First-principles data

Task: estimate the vdW-DF3-opt1 result for IrNbP (P6̄2m).
Answer: atomic volume 14.5 A^3/atom

Task: estimate the DFT (PBEsol) result for BiAlZn₂O₆ (R3).
Answer: atomic volume 10.8 A^3/atom